First-principles data

| compound | space group | system | functional | remark | result |
|---|---|---|---|---|---|
| KTl | Cmce | neutral O interstitial, 24-atom cell, Tl-rich | r2SCAN meta-GGA | - | formation energy -2.5 eV |
| Sr3PbTe4 | P4/mmm | (110) surface, 9.8 Å film | r2SCAN meta-GGA | - | surface energy 0.3 J/m² |
| BiZr | P4/nmm | - | DFT (PBEsol) | without LO-TO splitting | highest zone-center phonon 186 cm⁻¹ |
| Co3AgCu2 | P3m1 | (11-20) surface, 5.1 Å film | HSE06 hybrid DFT | - | density of states within about 0.2 eV of the Fermi level 0.270 states/eV per atom; spin polarisation near the Fermi level -0.95 % |
| ordered Mg0.5Cd0.5Se0.75Te0.25 | Cm | neutral Cd(Mg) center (site 1 of 2), 32-atom cell | HISS+SOC | - | calculated widest gap near the Fermi level 2.058 eV; calculated gap between filled and empty levels 2.058 eV |
| N9Ta16V2 | C2/m | close pair | HSE06 hybrid DFT | doubtful: it includes the strain energy of another functional's geometry | interaction energy of the pair (negative for attraction) -0.012 eV |
| NaAlF4 (sodium tetrafluoroaluminate) | P21/m | - | r2SCAN meta-GGA | - | calculated widest gap near the Fermi level 7.763 eV; calculated gap between filled and empty levels 7.763 eV |
| Ru3S2Sn2 | R-3m | neutral H(i) center, 28-atom cell | DFT (PBEsol) | - | density of states within about 0.4 eV of the Fermi level 0.787 states/eV per atom |
| YRh2Sn | I4/mmm | Ga substituting for Sn, 1 in 8 | PET-OMAD-S (machine-learned potential) | - | substitution energy 0.1 eV |
| Pt2CuAl | I4/mmm | - | SOGGA | - | calculated band gap 0.0 eV |
| Cd3MgS6Zn2 | - | (10-10) thin film, about 12 Å thick ({11-20} on the underlying hexagonal axes), with Te for the outermost S | WC | - | electron affinity 3.8 eV |
| CdHg2ZnTe4 | P-42m | B substituting for Zn, 1 in 4 | DFT (PBEsol) | doubtful | substitution energy 2.6 eV |
| Ir3Ni | P4/mmm | neutral V(Ir) center (next to 12 Ir), 32-atom cell, Ir-rich | r2SCAN meta-GGA | - | formation energy 1.9 eV |
| Bi4SY5 | I4/m | neutral V(Bi) center, 30-atom cell, from the pure elements | DFT-LDA | doubtful: it includes the strain energy of another functional's geometry | formation energy 3.4 eV |
| BaCoO8Se2 | C2/m | - | r2SCAN meta-GGA | - | volume 15 Å³ per atom |
| Al4CoNi2 | R-3m | (0001) face, 19.4 Å film | HISS | doubtful: it includes the strain energy of another functional's geometry | surface energy 1.8 J/m² |